Formula	Space group	Case	Method	Remark	Result
OsAl	Pm3̄m, No. 221	Zr diffusion by exchange with a vacancy, Al-site substitutional–vacancy pair, vacancy also on the Al site	r²SCAN	not checked against measurements; in the lowest pair an atom of Os has filled the Al vacancy and left its own site empty	vacancy–solute binding energy, positive for attraction 0.24 eV
aqueous cleavage of the Si-Si bond of SiF-Si across the dimer of a nine-atom cage cut from Si(100) and capped with H (a cluster model of silicon) by water	-	3 additional explicit water molecules, pure water, associative mechanism	ωB97M-V/C-PCM//B3LYP-D4	this method missed its lab check	ΔGRC relative to isolated reactants (T = 25 °C) 29.9 kJ mol⁻¹; ΔG at 25 °C from the separated reactants to the first transition state (Si–O bond formation with hydrogen transfer) 87.4 kJ mol⁻¹; G_rel of the 1st intermediate (adduct, T = 25 °C, referenced to separated reactants) 74.4 kJ mol⁻¹; ΔG(separated reactants → TS2) for Si–Si bond cleavage at 25 °C 78.9 kJ mol⁻¹; ΔG of the second intermediate vs. separated reactants (bond broken, new group bound to the center, 25 °C) 73.0 kJ mol⁻¹; free energy at 25 °C of the third activated complex (2 hydrogen transfers) with the separated reactants taken as zero 76.1 kJ mol⁻¹
pristine monoclinic HfO₂(001)	-	C atom (bonded to 2 H, C and Ga, and to Hf of the surface) of intact adsorbed GaEt3, 0.95 nm⁻² coverage	r2SCAN ΔSCF on r2SCAN+rVV10 geometries	its lab check passed, but had no case like this; the surface is metastable, as it has a lower form	C 1s binding energy (referenced to the vacuum level of the adsorbate-free surface, calibrated to one measured line) 289.27 eV
F diffusion toward the bulk at the Si-terminated ZrSi₂(021) surface	-	c shortest, b longest, most weakly held atom of an adsorbed F layer, 4.9 atoms per nm² (3 per cell), remainder left on the surface, surface minimum to subsurface minimum (≤ 2.58 Å), both lowest-energy sites	r2SCAN+rVV10 + harmonic transition-state theory on rescaled rev-vdW-DF2 geometries and vibrations	not checked against measurements; the saddle leads to a state with another adatom moved	base-10 logarithm of the rate constant in s⁻¹ at 200 °C -26.1; base-10 logarithm of the rate constant in s⁻¹ at 300 °C -19.4; base-10 logarithm of the rate constant in s⁻¹ at 400 °C -14.8
polar orthorhombic (Pca21) Hf0.5Zr0.5O2 with Sc on 12.5% of the cation sites and compensating vacancies on 3.12% of the O sites	-	(001) film at +2% biaxial strain, one quasi-random Hf14Zr14Sc4O62 cell, uniform polarization reversal with the polar and spacer layers swapping roles	HSE06 on r2SCAN+rVV10 geometries	not checked against measurements	ferroelectric switching energy barrier 22.3 meV per formula unit
2×1-reconstructed Si(001), otherwise H-terminated	-	reaction SiHCl3(g) → SiHCl2* + Cl* (dissociative adsorption; SiHCl2 goes to the P atom and Cl to the Si atom) at the two atoms of one dimer (bare Si and bare P), in-plane supercell area 2.36 nm²	transition-state theory on RPBE//r2SCAN+rVV10	r2SCAN+rVV10 missed its lab check on barriers	log₁₀ of the rate of crossing the barrier from the gas, per free site, in s⁻¹, at p = 1 Torr and T = 400 °C -8.7; log₁₀ of the rate of crossing the barrier from the gas, per free site, in s⁻¹, at p = 1 Torr and T = 600 °C -6.4; log₁₀ of the rate of crossing the barrier from the gas, per free site, in s⁻¹, at p = 1 Torr and T = 800 °C -5.0; log₁₀ of the rate of crossing the barrier from the gas, per free site, in s⁻¹, at p = 1 Torr and T = 1000 °C -4.0
surface step RuHCl(CO)₃* + H* → RuCl(CO)₃* + H₂* on the Al/Ru-terminated (110) face of RuAl	-	-	rev-vdW-DF2	this method puts whole depositions too far uphill	ΔE_rxn (species adsorbed separately) -0.03 eV
anatase TiO2	I41/amd	vacancy of O next to interstitial H, charge +1, C2v symmetry, local vibrational mode: the highest of 2	RPBE at r2SCAN's lattice	the H fills the vacancy	harmonic mode frequency ω (72-site supercell, Brillouin zone sampled at one point) 1329 cm⁻¹
amorphous In-Zn oxide (In:Zn = 1:3)	-	O atom (bonded to 1 In and 3 Zn; 3.16 Å from the defect) at an O vacancy holding one H (charge +1; as H on metal; the missing O was bonded to 2 In and 2 Zn; nearest metals Zn at 1.9 Å, Zn at 2.2 Å, In at 2.4 Å, In at 2.4 Å and Zn at 3.1 Å)	r²SCAN	not checked against measurements; a learned potential made the glass; without the cell's charged background, about 0.2 eV higher per unit of positive charge; with the core hole its sign may differ	initial-state O 1s core-level binding energy shift relative to the O average in the defect-free film 0.36 eV; O 1s binding energy shift in the initial-state approximation, relative to the same atom without the defect 0.19 eV
Au adatom on Al(100)	-	-	transition-state theory on RPBE with r2SCAN+rVV10's prefactor	the same calculation in r2SCAN+rVV10 missed its lab check on barriers	hopping rate per path in the easiest direction at 25 °C 0.81 s⁻¹; hopping rate per path in the easiest direction at 100 °C 270 s⁻¹; hopping rate per path in the easiest direction at 250 °C 210000 s⁻¹; hopping rate per path in the easiest direction at 400 °C 8.1e+06 s⁻¹
oxygen vacancy with 2 incorporated hydrogen atoms near the interface of amorphous SiO₂ on amorphous InGaZnO₄	-	5.6 Å deep in a-SiO₂, measured from interface 1	HISS	one site in one model; includes a wider rearrangement of the stack; an unsure charge correction; not checked against measurements	energy required to remove 2 H as free atoms, with the charge staying at +2 3.88 eV; total binding energy with respect to 2 isolated H atoms (positive = stable), Fermi level at the a-InGaZnO₄ conduction band edge 3.88 eV
α-Al2O3	R-3c	C on Al's site next to Cl on O's site, charge +1, spin 1/2, about C1 symmetry, nucleus: Cl with 3 Al at 2.13 to 2.27 Å and 1 C at 2.39 Å, part of the defect, 2.39 Å from the atom with the most spin	HSE	the isotropic part lacks core polarization; in a test radical the isotropic part was over 25% off the all-electron value	a_iso(³⁵Cl) 63.7 MHz; ³⁵Cl dipolar hyperfine constant T (A∥ = a_iso + 2T) 6.22 MHz
CoAl (cobalt aluminide)	Pm3̄m, No. 221	shear plane (110), shear direction [001], constant isotropic confining pressure 4 GPa, all other stresses relaxed, stress and strain zeroed after pressurization	GGA-PBEsol	not checked against measurements	τ_ideal (true shear stress, first peak) 24.5 GPa; critical engineering shear strain at the stress peak 28 %
Si₃H₈* → SiH₃SiH₂SiH₂* + H* step on Si-terminated Mo₃Si(110) at a N(CH₃)₂ precoverage of 3.7 nm⁻²	-	slab cell with a surface area of 1.35 nm²	r2SCAN+rVV10//rev-vdW-DF2	the same calculation in rev-vdW-DF2 missed its lab check on clean surfaces' barriers; the layer rearranges into a higher form than its reference, and a lower one may exist; the search may have missed a lower arrangement of the layer	activation barrier for the back reaction starting from separately adsorbed products 0.60 eV; ETS relative to the gas-phase reactant -1.53 eV; change in transition-state energy from the clean surface, with both energies relative to the gas 0.53 eV
amorphous In-Ga-Zn oxide (In:Ga:Zn = 3:2:1)	-	In atom (bonded to 6 O; 2.31 Å from the defect) at an O vacancy (charge +2; the missing O was bonded to 3 In and 1 Zn; nearest metals In at 2.3 Å, In at 2.3 Å, Zn at 2.5 Å, In at 2.5 Å and Ga at 3.4 Å)	r²SCAN	not checked against measurements; a learned potential made the glass; includes a lasting rearrangement of the glass; without the cell's charged background, about 0.2 eV higher per unit of positive charge; with the core hole its sign may differ	initial-state In 1s core-level binding energy shift relative to the In average in the defect-free film -0.24 eV; In 1s binding energy shift in the initial-state approximation, relative to the same atom without the defect -0.12 eV
Zn- and W-codoped o-ZrO₂ (Pca2₁), Zn at 3.12% and W at 3.12% of the cation sublattice	-	no applied stress, Zr₃₀ZnWO₆₄ quasirandom supercell (one configuration), homogeneous reversal via polar-spacer layer interchange	r2SCAN+rVV10	the band's highest image may be no saddle; another path to the same state is lower	VTS per cation 36.72 Å^3; calculated band-gap energy (at the transition state) 3.3 eV
the gas-phase dissociative electron attachment e⁻ + Mg(NHMe)(NEtMe) → Mg(NHMe)⁻ + NEtMe	-	-	B2GP-PLYP-D3(BJ)//ωB97X-D3(BJ)	not checked against measurements	thermochemical threshold Eth(0 K) 1.95 eV
the reaction HCHO* → CH2* + O* on Ru(0001) precovered with 1.3 dmbd per nm²	-	1.59 nm² cell, dmbd: 2,3-dimethylbutadiene	rev-vdW-DF2	not checked against measurements	ΔE_rxn (species adsorbed separately) -1.11 eV
wurtzite GaN	P63mc	Fe on Ga's site next to P on N's site, charge -1, spin 2, about Cs symmetry, nucleus: P with 3 Ga at 2.20 Å and 1 Fe at 2.25 Å, part of the defect, 2.25 Å from the atom with the most spin	HSE	-	Voronoi atomic spin population ρ 0.060 electrons; integrated s spin density inside the atomic PAW sphere 0.010 electrons; p-orbital spin population in the atom's PAW sphere 0.015 electrons; Nd↑ − Nd↓ in the atom's PAW sphere 0.005 electrons
gaseous Ni(CO)3(NMe3)	-	name: tricarbonyl(trimethylamine)nickel	binary-encounter-Bethe (BEB) theory on G0W0 levels//ωB97X-D3(BJ)	not checked against measurements	total electron-impact ionization cross section at 50 eV 21.9 Å²; total electron-impact ionization cross section at 70 eV 24.2 Å²; total electron-impact ionization cross section at 100 eV 24.6 Å²; total electron-impact ionization cross section at 200 eV 21.2 Å²; total electron-impact ionization cross section at 500 eV 13.4 Å²; total electron-impact ionization cross section at 1000 eV 8.45 Å²
rock salt Al0.75Sc0.25N with Mg on 8.33% of the cation sites and Ti on 8.33% of the cation sites	-	stress-free, one quasi-random Al28Sc12Ti4Mg4N48 cell	HSE06 on r2SCAN+rVV10 geometries	not checked against measurements	valence band offset relative to the wurtzite phase (anion-aligned) 0.68 eV; conduction band minimum relative to that of the wurtzite phase, anion-aligned -0.54 eV
ZrB₂ (zirconium diboride)	P6/mmm, No. 191	Os dissolved, chemical potentials bounded by the elemental phases or spontaneous vacancy formation, competing compounds not considered	RPBE on r2SCAN geometries	not checked against measurements; may not be converged with the cell's size; this route is in doubt	equilibrium Ea for interstitial diffusion from the ground-state site, Zr-rich 7.47 eV; equilibrium Ea for interstitial diffusion from the ground-state site, B-rich 10.26 eV
CdS (cadmium sulfide)	F4̄3m, No. 216	cleavage along the (111) plane, split across an interplanar gap of 2.54 Å, exposing cadmium on one face and sulfur on the opposite face	r²SCAN	may depend on the slab's thickness; on a k-mesh that may miss the band edges	calculated electronic band gap (cleaved without relaxation, surfaces far apart) 0.00 eV
monoclinic zirconia	P2₁/c, No. 14	point defect Co_Zr, charge +2, spin 5/2, about C1 symmetry, nucleus: Zr with 7 O at 2.02 to 2.28 Å, 3.93 Å from the atom with the most spin	DD-PBE0 on HSE06 geometries	not checked against measurements; a lower, rearranged state exists; the ground state is unsure	⁹¹Zr quadrupole coupling constant CQ -44.1 MHz